Simulation summary

anatase TiO2 in I41/amd, F on O's site next to N on O's site, charge 0, Cs symmetry, atom: the defect's N, with 3 Ti as neighbours | PBEsol at r²SCAN's lattice | single-atom (Einstein) wavenumber (stiffest axis, with all other atoms held): 739 cm-1
monoclinic ZrO2, complex of a scandium atom occupying a zirconium lattice site and an interstitial hydrogen atom, charge +1, spin 1/2, about C1 symmetry, nucleus: Zr with 7 O at 2.02 to 2.29 Å, 2.18 Å from the atom with the most spin | DD-PBE0 on HSE06 geometries (remark: a lower, rearranged state exists) | quadrupole coupling eQVzz/h of ⁹¹Zr: 22.4 MHz | net spin on the atom (in its Voronoi cell): -0.014 electrons
CuInP2S6-type monolayer of CuBiP2S6 at the transition state of uniform reversal with its dipole like the polar form's, polar form with dipole up, applied vertical field D/ε0, positive upward, atoms fixed | GGA-PBEsol (remark: not checked against measurements) | energy relative to its polar form at -2 V/nm: 155.98 meV per 10-atom cell | energy relative to its polar form at -1 V/nm: 159.21 meV per 10-atom cell | energy relative to its polar form at -0.4 V/nm: 161.23 meV per 10-atom cell | energy relative to its polar form at 0 V/nm: 162.61 meV per 10-atom cell | energy relative to its polar form at 0.4 V/nm: 164.01 meV per 10-atom cell | energy relative to its polar form at 1 V/nm: 166.17 meV per 10-atom cell
hexagonal La2O3 in P-3m1, Al on La's site next to Zr on La's site, charge +1, C1 but nearly Cs symmetry, local vibrational mode: the 3rd highest of 4 found about its light atoms | r2SCAN meta-GGA (remark: its lab check passed, but had no case like this) | isotope shift of the harmonic wavenumber (¹⁸O in place of ¹⁶O at an O 1.81 Å from the defect's Al): -8.5 cm-1
a-SiO2 surface at a coverage of 4.1 Si-CH3 nm⁻², etch step (*O)2Si(CH3)2 + HF(g) + NH3(g) → (*O)SiF(CH3)2 + *OH + NH3(g) (HF breaking the Si-O back bond, with NH3 as the proton's relay), reacting Si: initial d(Si-O) = 1.64, 1.65 Å, d(Si-C) = 1.84, 1.85 Å, 1.64 Å bond broken, 1.45 nm² supercell | HSE06-D3(BJ)//r²SCAN+rVV10 with a ωB97M-V cluster correction (remark: not checked against measurements; one patch of a glass that a learned potential made; one site of one small amorphous model) | co-adsorption energy of both molecules before reaction (negative if bound): -1.13 eV
the reaction HI* → H* + I* on Al/Co-terminated CoAl(110) precovered with 3.3 I per nm², 0.91 nm² cell | harmonic transition-state theory on rev-vdW-DF2 (remark: this method missed its lab check on clean surfaces' barriers; any barrier to entering the layer is left out; the saddle is mainly another motion than the bond's breaking) | log10 of the reaction probability per collision from the gas (300 °C, if the layer doesn't block it): 0.0
Ge4SeS3 in P-1, Rh on Ge's site, an ordered alloy, on the 2i site with 2 S + 1 Se neighbours at a mean 2.48 Å, with the pure elements as reservoirs | HSE06 hybrid DFT (remark: a hybrid suits this metal reservoir poorly; not checked against measurements) | formation energy with Fermi level at valence band top (charge -2): 1.95 eV
In-Ga-O in the amorphous phase (In:Ga at. ratio 2:1), O atom (bonded to 1 In and 2 Ga; to 2 In and 2 Ga without the defect; 2.50 Å from the defect) at an O vacancy holding one H (charge -1; as H on metal; the missing O was bonded to 2 In and 1 Ga; nearest metals Ga at 1.5 Å, In at 2.0 Å, In at 2.6 Å, In at 3.2 Å and Ga at 3.2 Å) | LAK on r²SCAN geometries (remark: such values missed their lab check; a learned potential made the glass; it may ionize in a larger cell; metals trap two of the electrons, and in HSE06 such forms are almost never as stable as charge +1; the sign means little, as η is near 1) | quadrupole coupling C_Q of ¹⁷O: 3.72 MHz
zinc-blende Si0.5Ge0.5, complex of a gallium atom occupying a silicon lattice site and an interstitial hydrogen atom, an ordered alloy, charge -1, spin 1/2, about Cs symmetry, nucleus: Ga with 4 Ge at 2.40 to 2.41 Å, part of the defect, 4.36 Å from the atom with the most spin | PBEsol on HSE06 geometries (remark: this charge is never the stable one; probably depends on the cell's size) | net spin on the atom (in its Voronoi cell): 0.007 electrons
SiHCl2F + HF → SiHClF2 + HCl (gas-phase protonolysis) | ωB97X-D3(BJ) | activation entropy at 298 K and 1 bar (from separated reactants, singlet path): -142.0 J/(mol K) | zero-point contribution to the activation enthalpy (from separated reactants, singlet path): 1.7 kJ/mol
Co substituting for Si at the (101) twin boundary in MnP-type NiSi, most stable site, one solute atom per 1.01 nm² | r2SCAN meta-GGA | shortest Co-Si distance from the solute: 2.32 Å | shortest Co-Ni distance from the solute: 2.34 Å | Bader charge of the Co solute: 0.07 e | Hirshfeld magnetic moment of the Co solute: 1.52 μB | Voronoi volume of the Co solute: 13.4 Å³
a shorted capacitor of polar (Pca21) HfO2 (001) between Nb-ended NbN(111) electrodes, 8 cation planes thick, rock-salt NbN strained to fit the film, abrupt single-domain model, polarization counted from cubic fluorite | TASK on r²SCAN+rVV10 geometries (remark: the same calculation in r2SCAN+rVV10 missed its lab check; includes any change in the interface's bonding) | change in the electron barrier on polarization switching (pointing away from the electrode minus toward it): -0.90 eV
gas-phase dissociation CoCp(C2Me2)(CO) → CoCp(CO) + MeC≡CMe, C2Me2: 2-butyne | ωB97M-V//ωB97X-D3(BJ) (remark: not checked against measurements) | bond dissociation energy at 0 K: 0.72 eV
wurtzite ZnO in P63mc, Tc on Zn's site, charge +2, spin 1/2, about Cs symmetry, nucleus: Zn with 4 O at 1.97 to 2.02 Å, 3.42 Å from the atom with the most spin | PBEsol on HSE06 geometries (remark: the ground state is unsure; the isotropic part lacks core polarization) | isotropic ⁶⁷Zn hyperfine coupling a: 10.8 MHz | axial ⁶⁷Zn hyperfine coupling b (A∥ = a + 2b): 0.69 MHz
initially bare Al(111), then modified (added Br: 4.8 per nm²), recoil ejection of Br from the surface, kick along the outward normal to the Br atom, which has 1 Br-Al bond to the surface and is outermost, 0.83 nm² cell at 0 K | r²SCAN molecular dynamics (remark: this method missed its lab check on differences between elements' cohesive energies; from the kinematics of one elastic head-on hit from behind, so not a sputtering threshold) | minimum He ion energy to give the threshold recoil: 21.2 eV | minimum Ne ion energy to give the threshold recoil: 5.98 eV | minimum Ar ion energy to give the threshold recoil: 4.33 eV | minimum Kr ion energy to give the threshold recoil: 3.85 eV | minimum Xe ion energy to give the threshold recoil: 4.09 eV | minimum electron energy to give the threshold recoil: 125 keV
diffusion of the interstitial N along the coincidence interface of Al3Sc(111) with Ti-terminated TiN(111), periodic interface cell with 1:4 surface cells, 0° between the lattices, TiN strain -3.4% × -3.4% | RPBE (remark: the same calculation in r2SCAN missed its lab check; an idealized interface) | migration barrier (along [10-1]): 1.50 eV | migration barrier (along [-12-1]): 1.50 eV | migration barrier in the easiest direction minus the bulk's: 0.60 eV | migration barrier in the easiest direction minus the bulk's, plus the segregation energy: -0.31 eV